Simulation summary

r2SCAN run on Sc4Ru2PdSn (No. 166) finished: interband ε2 at 3 eV = 14, interband ε2 at 5 eV = 11
r2SCAN run on YCu6Si2 (No. 123) finished: interband ε2 at 3 eV = 12, interband ε2 at 5 eV = 7.9